| Compound | Symmetry | Theory | r2SCAN spin Hall conductivity with spin polarization parallel to the spin current [ħ/e S/cm] | Spin-Hall conductivity (SHC) at the r²SCAN level [ħ/e S/cm] |
|---|---|---|---|---|
| monoclinic BaBiAs2 | C2/m, monoclinic | r²SCAN, intrinsic part, bands filled at 300 K | 109 | -26 |